| Compound | Space group | Method | Density [g/cc] | Energy above the convex hull of competing phases [meV atom⁻¹] | E_coh [eV atom⁻¹] |
|---|---|---|---|---|---|
| Rb4WRe2O12 | I-42d | DFT-r2SCAN | 4.34 | 41 | 5.29 |